scandium nickel silicide (ScNi₂Si₂) [I4/mmm] (r²SCAN geometry) was studied in r2SCAN, where its (ρ₀λ)_a, constant mean free path equals 11.4 ×10⁻¹⁶ Ω m², its ρ₀λ product along c (constant mean free path approximation) equals 6.54 ×10⁻¹⁶ Ω m² and its constant-mean-free-path ρλ (harmonic mean over the three principal axes) equals 9.13 ×10⁻¹⁶ Ω m².

the Ni-Ga compound Ni₂Ga₃ [P3̄m1] was studied in r2SCAN (remark: not checked against measurements), where its (ρ₀λ)_a, constant mean free path equals 11.7 ×10⁻¹⁶ Ω m², its ρ₀λ product along c (constant mean free path approximation) equals 18.5 ×10⁻¹⁶ Ω m² and its ρλ averaged over directions at constant λ equals 13.3 ×10⁻¹⁶ Ω m².

Within LAK, B32 LiGa (r²SCAN geometry) is found to have a product of bulk resistivity and electron mean free path, ρ₀λ, for constant mean free path of 64.3 ×10⁻¹⁶ Ω m².

lutetium boride (LuB₁₂) [Fm3̄m] (r²SCAN geometry) was studied in LAK, where its product of bulk resistivity and electron mean free path, ρ₀λ, for constant mean free path equals 18.4 ×10⁻¹⁶ Ω m².

Heusler MgNi₂In was studied in r2SCAN (remark: not checked against measurements), where its product of bulk resistivity and electron mean free path, ρ₀λ, for constant mean free path equals 7.57 ×10⁻¹⁶ Ω m².

Within r2SCAN + SOC, silver bismuth oxide (Ag₂BiO₃) [Pnna] (r2SCAN-relaxed structure, a < b < c) (remark: its Fermi surface is small, so slight doping could change this greatly) is found to have a (ρ₀λ)_a, constant mean free path of 356 ×10⁻¹⁶ Ω m², a b-axis ρ₀λ figure of merit in the constant-mean-free-path approximation of 106 ×10⁻¹⁶ Ω m², a ρ₀λ product along c (constant mean free path approximation) of 397 ×10⁻¹⁶ Ω m² and a constant-mean-free-path ρλ (harmonic mean over the three principal axes) of 203 ×10⁻¹⁶ Ω m².

Within LAK, the Pt-Pb-Bi compound PtPb₃Bi [P4₂/mnm] (r²SCAN geometry) (remark: without dispersion, so weakly bound layers or chains may lie too far apart) is found to have a (ρ₀λ)_a, constant mean free path of 29.9 ×10⁻¹⁶ Ω m², a ρ₀λ product along c (constant mean free path approximation) of 14.9 ×10⁻¹⁶ Ω m² and a constant-mean-free-path ρλ (harmonic mean over the three principal axes) of 22.4 ×10⁻¹⁶ Ω m².

Within PBEsol, the Na-Ag-In compound Na₃AgIn₂ [Fd3̄m] (r²SCAN geometry) is found to have a product of bulk resistivity and electron mean free path, ρ₀λ, for constant mean free path of 33.9 ×10⁻¹⁶ Ω m².

lutetium silicide (Lu₅Si₃) [P6₃/mcm] (r²SCAN geometry) was studied in PBEsol, where its (ρ₀λ)_a, constant mean free path equals 36.4 ×10⁻¹⁶ Ω m², its ρ₀λ product along c (constant mean free path approximation) equals 30.2 ×10⁻¹⁶ Ω m² and its constant-mean-free-path ρλ (harmonic mean over the three principal axes) equals 34.1 ×10⁻¹⁶ Ω m².

Within PBEsol, the Hf-Sn compound Hf₅Sn₄ [P6₃/mcm] (r²SCAN geometry) is found to have a (ρ₀λ)_a, constant mean free path of 34.1 ×10⁻¹⁶ Ω m², a ρ₀λ product along c (constant mean free path approximation) of 14.1 ×10⁻¹⁶ Ω m² and a constant-mean-free-path ρλ (harmonic mean over the three principal axes) of 23.2 ×10⁻¹⁶ Ω m².

Within TASK, B20 PtAl [P2₁3] (remark: not checked against measurements) is found to have a product of bulk resistivity and electron mean free path, ρ₀λ, for constant mean free path of 39.2 ×10⁻¹⁶ Ω m².

Within r2SCAN, half-Heusler NiZnSb (r²SCAN geometry) is found to have a product of bulk resistivity and electron mean free path, ρ₀λ, for constant mean free path of 9.86 ×10⁻¹⁶ Ω m².

Within r2SCAN, Tl [Im-3m] (r2SCAN structure) (remark: the lattice has imaginary phonons at 295 K in one or more functionals) is found to have a product of bulk resistivity and electron mean free path, ρ₀λ, for constant mean free path of 9.63 ×10⁻¹⁶ Ω m².

Ni2SbTe2 [P63/mmc] (r2SCAN structure) was studied in HSE06 (remark: without dispersion, so weakly bound layers or chains may lie too far apart), where its (ρ₀λ)_a, constant mean free path equals 16.5 ×10⁻¹⁶ Ω m², its ρ₀λ product along c (constant mean free path approximation) equals 79.1 ×10⁻¹⁶ Ω m² and its constant-mean-free-path ρλ (harmonic mean over the three principal axes) equals 22.4 ×10⁻¹⁶ Ω m².

HfBeSi [P63/mmc] (r2SCAN structure) was studied in r2SCAN, where its (ρ₀λ)_a, constant mean free path equals 41.3 ×10⁻¹⁶ Ω m², its ρ₀λ product along c (constant mean free path approximation) equals 38.8 ×10⁻¹⁶ Ω m² and its constant-mean-free-path ρλ (harmonic mean over the three principal axes) equals 40.5 ×10⁻¹⁶ Ω m².

Within PBEsol, lutetium nickel carbide (LuNiC₂) [Amm2] (r2SCAN-relaxed structure, a < b < c) (remark: the lattice has imaginary phonons at 295 K in one or more functionals) is found to have a (ρ₀λ)_a, constant mean free path of 10.1 ×10⁻¹⁶ Ω m², a b-axis ρ₀λ figure of merit in the constant-mean-free-path approximation of 36.6 ×10⁻¹⁶ Ω m², a ρ₀λ product along c (constant mean free path approximation) of 55.5 ×10⁻¹⁶ Ω m² and a constant-mean-free-path ρλ (harmonic mean over the three principal axes) of 20.7 ×10⁻¹⁶ Ω m².

Within r2SCAN + SOC, the Ca-Rh-In compound CaRhIn [Pnma] (DFT-r2SCAN optimised structure, b0 < a0 < c0) is found to have a (ρ₀λ)_a, constant mean free path of 17.6 ×10⁻¹⁶ Ω m², a b-axis ρ₀λ figure of merit in the constant-mean-free-path approximation of 12.9 ×10⁻¹⁶ Ω m², a ρ₀λ product along c (constant mean free path approximation) of 16.9 ×10⁻¹⁶ Ω m² and a constant-mean-free-path ρλ (harmonic mean over the three principal axes) of 15.5 ×10⁻¹⁶ Ω m².

Within LAK, the Sc-Mg-Ru compound Sc₃MgRu₂ [P4/mmm] (remark: not checked against measurements) is found to have a (ρ₀λ)_a, constant mean free path of 12.8 ×10⁻¹⁶ Ω m², a ρ₀λ product along c (constant mean free path approximation) of 12.6 ×10⁻¹⁶ Ω m² and a ρλ averaged over directions at constant λ of 12.7 ×10⁻¹⁶ Ω m².

Within r2SCAN + SOC, barium copper arsenide (BaCu₈As₄) [I4/m] (r²SCAN geometry) is found to have a (ρ₀λ)_a, constant mean free path of 38.9 ×10⁻¹⁶ Ω m², a ρ₀λ product along c (constant mean free path approximation) of 12.6 ×10⁻¹⁶ Ω m² and a constant-mean-free-path ρλ (harmonic mean over the three principal axes) of 23.0 ×10⁻¹⁶ Ω m².

Within PBEsol, lanthanum aluminum bromide (La₄Al₅Br₂) [Cmmm] (r2SCAN-relaxed structure, c < a < b) is found to have a (ρ₀λ)_a, constant mean free path of 58.3 ×10⁻¹⁶ Ω m², a b-axis ρ₀λ figure of merit in the constant-mean-free-path approximation of 58.1 ×10⁻¹⁶ Ω m², a ρ₀λ product along c (constant mean free path approximation) of 31.1 ×10⁻¹⁶ Ω m² and a constant-mean-free-path ρλ (harmonic mean over the three principal axes) of 45.1 ×10⁻¹⁶ Ω m².

Within LAK, D022 Al3Ta [I4/mmm] (D022 structure) (remark: not checked against measurements) is found to have a (ρ₀λ)_a, constant mean free path of 60.6 ×10⁻¹⁶ Ω m², a ρ₀λ product along c (constant mean free path approximation) of 44.4 ×10⁻¹⁶ Ω m² and a ρλ averaged over directions at constant λ of 54.0 ×10⁻¹⁶ Ω m².

Within LAK, Zr₂CS MAX phase (r²SCAN geometry) is found to have a (ρ₀λ)_a, constant mean free path of 23.9 ×10⁻¹⁶ Ω m², a ρ₀λ product along c (constant mean free path approximation) of 50.9 ×10⁻¹⁶ Ω m² and a constant-mean-free-path ρλ (harmonic mean over the three principal axes) of 29.1 ×10⁻¹⁶ Ω m².

Within r2SCAN + SOC, Nb₂AlC MAX phase (remark: not checked against measurements) is found to have a (ρ₀λ)_a, constant mean free path of 9.92 ×10⁻¹⁶ Ω m², a ρ₀λ product along c (constant mean free path approximation) of 43.4 ×10⁻¹⁶ Ω m² and a ρλ averaged over directions at constant λ of 13.4 ×10⁻¹⁶ Ω m².

Within PBEsol, the Ba-Sn compound BaSn [Cmcm] (r2SCAN-relaxed structure, c < a < b) is found to have a (ρ₀λ)_a, constant mean free path of 61.0 ×10⁻¹⁶ Ω m², a b-axis ρ₀λ figure of merit in the constant-mean-free-path approximation of 150 ×10⁻¹⁶ Ω m², a ρ₀λ product along c (constant mean free path approximation) of 38.5 ×10⁻¹⁶ Ω m² and a constant-mean-free-path ρλ (harmonic mean over the three principal axes) of 61.2 ×10⁻¹⁶ Ω m².